{"formula": "RhSn2", "sg": "Cmce", "xc": "r²SCAN", "Rh 4d electron count per atom (filled states)": 8.5, "rhodium 4d band centre (filled states only, Fermi level at zero) [eV]": -2.57, "Sn 5s electron count per atom (filled states)": 1.4, "tin 5s band centre (filled states only, Fermi level at zero) [eV]": -7.51, "Sn 5p electron count per atom (filled states)": 2.5, "tin 5p band centre (filled states only, Fermi level at zero) [eV]": -3.54}